Computed values

When ZrNiSi in Pnma, no. 62 (at the r2SCAN equilibrium geometry, lattice constants ordered b < a < c) is calculated with LAK, the ballistic conductance per area (across the (001) plane) is 0.0744 ×10¹⁵ S/m², the ballistic conductance per area (across the (100) plane) is 0.0576 ×10¹⁵ S/m², the ballistic conductance per area (across the (010) plane) is 0.0868 ×10¹⁵ S/m², the ballistic conductance per area (across the (110) plane) is 0.0823 ×10¹⁵ S/m², the ballistic conductance per area (across the (101) plane) is 0.0695 ×10¹⁵ S/m² and the ballistic conductance per area (across the (011) plane) is 0.0854 ×10¹⁵ S/m².
When CaCoSi in P4/nmm, no. 129 (relaxed using the r2SCAN functional) is calculated with PBEsol (remark: without dispersion, so weakly bound layers or chains may lie too far apart), the ballistic conductance per area (across the (001) plane) is 0.511 ×10¹⁵ S/m², the ballistic conductance per area (across the (100) plane) is 0.426 ×10¹⁵ S/m², the ballistic conductance per area (across the (110) plane) is 0.472 ×10¹⁵ S/m², the ballistic conductance per area (across the (101) plane) is 0.473 ×10¹⁵ S/m² and the ballistic conductance per area (across the (111) plane) is 0.482 ×10¹⁵ S/m².
When YNi3Ga2 in P6/mmm (r2SCAN structure) is calculated with r²SCAN, the ballistic conductance per area (across the (0001) plane) is 0.839 ×10¹⁵ S/m², the ballistic conductance per area (across the (10-10) plane) is 0.261 ×10¹⁵ S/m², the ballistic conductance per area (across the (11-20) plane) is 0.257 ×10¹⁵ S/m² and the ballistic conductance per area (across the (10-11) plane) is 0.759 ×10¹⁵ S/m².
When skutterudite-type nickel triphosphide (relaxed using the r2SCAN functional) is calculated with PBEsol, the ballistic conductance per area (across the (001) plane) is 0.351 ×10¹⁵ S/m², the ballistic conductance per area (across the (110) plane) is 0.371 ×10¹⁵ S/m² and the ballistic conductance per area (across the (111) plane) is 0.375 ×10¹⁵ S/m².
We ran r2SCAN+SOC on Ag$_{2}$Te$_{2}$O$_{7}$ in Imma, no. 74 (r²SCAN geometry, a < c < b setting) (remark: its Fermi surface is small, so slight doping could change this greatly; it has a gap, or nearly one, in some functional, so may be no metal) and found that its ballistic conductance per area (across the (111) plane) is 0.0246 ×10¹⁵ S/m².
When CrB-type YSi in Cmcm is calculated with r²SCAN (remark: not checked against measurements), the ballistic conductance per area (across the (001) plane) is 0.693 ×10¹⁵ S/m², the ballistic conductance per area (across the (100) plane) is 0.189 ×10¹⁵ S/m², the ballistic conductance per area (across the (010) plane) is 0.282 ×10¹⁵ S/m², the ballistic conductance per area (across the (110) plane) is 0.208 ×10¹⁵ S/m², the ballistic conductance per area (across the (101) plane) is 0.534 ×10¹⁵ S/m² and the ballistic conductance per area (across the (011) plane) is 0.656 ×10¹⁵ S/m².
When Ta$_{5}$Sb$_{4}$ in I4/m, no. 87 (relaxed using the r2SCAN functional) is calculated with PBEsol, the ballistic conductance per area (across the (001) plane) is 0.345 ×10¹⁵ S/m², the ballistic conductance per area (across the (100) plane) is 0.294 ×10¹⁵ S/m², the ballistic conductance per area (across the (110) plane) is 0.269 ×10¹⁵ S/m², the ballistic conductance per area (across the (101) plane) is 0.338 ×10¹⁵ S/m² and the ballistic conductance per area (across the (111) plane) is 0.333 ×10¹⁵ S/m².
When Pd$_{2}$Sb in Cmc2$_{1}$, no. 36 (r²SCAN geometry, a < c < b setting) is calculated with HSE06, the ballistic conductance per area (across the (001) plane) is 0.241 ×10¹⁵ S/m², the ballistic conductance per area (across the (100) plane) is 0.269 ×10¹⁵ S/m², the ballistic conductance per area (across the (010) plane) is 0.246 ×10¹⁵ S/m², the ballistic conductance per area (across the (110) plane) is 0.269 ×10¹⁵ S/m², the ballistic conductance per area (across the (101) plane) is 0.263 ×10¹⁵ S/m² and the ballistic conductance per area (across the (011) plane) is 0.244 ×10¹⁵ S/m².
We ran HSE06 on D022 niobium trialuminide in I4/mmm, no. 139 (relaxed using the r2SCAN functional) and found that its ballistic conductance per area (across the (001) plane) is 0.0720 ×10¹⁵ S/m², its ballistic conductance per area (across the (100) plane) is 0.0758 ×10¹⁵ S/m², its ballistic conductance per area (across the (110) plane) is 0.0751 ×10¹⁵ S/m², its ballistic conductance per area (across the (101) plane) is 0.0794 ×10¹⁵ S/m² and its ballistic conductance per area (across the (111) plane) is 0.0779 ×10¹⁵ S/m².
We ran PBEsol on Re$_{7}$B$_{3}$ in P6$_{3}$mc, no. 186 (relaxed using the r2SCAN functional) and found that its ballistic conductance per area (across the (0001) plane) is 0.510 ×10¹⁵ S/m², its ballistic conductance per area (across the (10-10) plane) is 0.455 ×10¹⁵ S/m², its ballistic conductance per area (across the (11-20) plane) is 0.454 ×10¹⁵ S/m² and its ballistic conductance per area (across the (10-11) plane) is 0.498 ×10¹⁵ S/m².
When Li4La3Ge4 in Immm (r2SCAN structure, axes a < b < c) is calculated with HSE06, the ballistic conductance per area (across the (111) plane) is 0.244 ×10¹⁵ S/m².
We ran PBEsol on Ba$_{5}$Ga$_{5}$Pb in P$\bar{6}$m2, no. 187 (relaxed using the r2SCAN functional) and found that its ballistic conductance per area (across the (0001) plane) is 0.190 ×10¹⁵ S/m², its ballistic conductance per area (across the (10-10) plane) is 0.185 ×10¹⁵ S/m², its ballistic conductance per area (across the (11-20) plane) is 0.196 ×10¹⁵ S/m² and its ballistic conductance per area (across the (10-11) plane) is 0.201 ×10¹⁵ S/m².